Calculated properties

compound & space group & theory & net magnetic moment μ [μB/atom] \\
\hline
orthorhombic MgBe₂Te₃ & Cmc2₁ & r2SCAN+rVV10 & 0.00 \\